First-principles data

r2SCAN+rVV10 predicts that SrPbSn₂Cl₈ (P1̄) has a heat of formation of -1.65 eV/atom.
r2SCAN meta-GGA predicts that Sr₂CuZn₃ (Fmmm) has a heat of formation of -0.19 eV/atom.
r2SCAN meta-GGA predicts that Eu₂Mg(BO₃)₂ (C2/m) has a heat of formation of -3.01 eV/atom.
r2SCAN meta-GGA gives BaGa2Sn2 (I4/mmm) a heat of formation of -0.43 eV/atom.
r2SCAN meta-GGA predicts that PbOs(PO₄)₂ (C2/m) has a heat of formation of -1.89 eV/atom.
r2SCAN+rVV10 predicts that Ra₂TeSe₂ (I4/mmm) has a heat of formation of -1.80 eV/atom.
r2SCAN+rVV10 gives C₃H₅BrCuN₃S (P2₁/c) a heat of formation of -0.12 eV/atom.
r2SCAN meta-GGA predicts that Ti₂V₁₁ (R3̄m) has a heat of formation of 0.10 eV/atom.
r2SCAN meta-GGA predicts that Ba₂SnN₂ (Cmce) has a heat of formation of -0.61 eV/atom.
r2SCAN meta-GGA gives KPuO2(AsO4) (P-1) a heat of formation of -2.19 eV/atom.
r2SCAN meta-GGA gives Ca₂HfSnO₆ (P2₁/c) a heat of formation of -3.08 eV/atom.
r2SCAN meta-GGA predicts that K3La(PO4)2 (P21/m) has a heat of formation of -2.83 eV/atom.